MS2 predicts that tetragonal MgAu2CoC (P4/mmm) has a net moment of 0.3 μB/atom.
DFT-PBEsol gives orthorhombic NaLa2O3H (Immm) a hole mass (harmonic mean over directions) of 2.670 m_e.
DFT (r2SCAN) predicts that cubic Pd3Mg7 (Im-3m) (on the lattice of Pd3In7) (remark: doubtful) has a density of states within about 0.4 eV of the Fermi level of 0.369 states/eV per atom.
r²SCAN+D3(BJ) predicts that trigonal Cd2Al2Se3Te2 (P-3m1) (+3% biaxial strain in the (0001) plane, other dimensions held) has an energy relative to the unstrained cell of 15.35 meV/atom and a mean in-plane stress, positive in tension of 2.972 GPa.
hybrid DFT (HSE06) predicts that rhombohedral AsGaCl6 (R-3) has an energy of formation of -0.7 eV/atom.
MACE-MPA-0 (machine-learned potential) gives cubic HfZr3Co4Fe4In4 (P-43m) a bulk modulus of 127 GPa.
PBEsol+D3(BJ) gives rhombohedral SrHgS2O8 (R-3) (remark: doubtful) a hole mass (harmonic mean over directions) of 3.056 m_e.
AM05 predicts that monoclinic Sc2CrMnCSi2 (Cm) (Cm order with 100% unlike pairs) has a theoretical band gap of 0.0 eV.
PET-OMat-S (machine-learned potential) gives Ca4SbBr5 (C2/m) a volume of 35 Å³/atom.
hybrid DFT (HSE06) predicts that trigonal AuPd2AgSn2 (P3m1) (remark: without LO-TO splitting) has a top optical phonon of 154 cm-1.
hybrid DFT (HSE06) gives orthorhombic MoCo5 (Cmmm) (remark: doubtful: it relaxed to a cell whose proportions differ from the given one's by over 8%) an energy of formation of 0.1 eV/atom.
DFT-PBEsol predicts that Mn2GeSe4 (I-42m) (-1.6% uniaxial strain along [001]) (remark: doubtful) has a hole mass (harmonic mean over directions) of 2.358 m_e.
HSE06+D3 predicts that hexachlorobenzene (C6Cl6) (+1% biaxial strain in the (100) plane, other dimensions held) (remark: doubtful) has a hole mass (harmonic mean over directions) of 3.657 m_e.
PET-OMat-S (machine-learned potential) gives tetragonal Pt5Ni4Ag (P4/mmm) a bulk modulus of 194 GPa.
DFT (r2SCAN) gives orthorhombic Ga4Al3Sb4As3 (Imm2) a volume of 26 Å³/atom.
WC gives tetragonal WTiO4 (I4_1md) (+1.6% biaxial strain in the (001) plane) (remark: doubtful: the average over energy may be far from the value at the Fermi level itself, and can even change the other way) a density of states within about 0.4 eV of the Fermi level of 0.500 states/eV per atom.